First-principles data

Calculations on Rb3UI2Cl6 [C2/m, no. 12] with r²SCAN+U shifted to the HSE06 gap yield a long-wavelength limit of the optical refractive index n_∞ of 1.84, an ion-clamped dielectric constant of 3.37, a n at 589 nm of 1.87, a Δn (long-wavelength limit) of 0.162, a Δn(589 nm) of 0.124 and a threshold energy for direct absorption of 1 per micrometer of 1.72 eV.
With r2SCAN, we obtain for BaZn [Pm-3m] a mean interband ε″ (800–2500 nm) of 21.